Computed values

compound	symmetry	system	method	energy relative to the unstrained cell [meV/atom]	mean in-plane stress, positive in tension [GPa]
trigonal SiSn	P3m1	-1.5% biaxial strain in (0001), no Poisson relaxation	DFT (PBEsol)	6.640	-2.557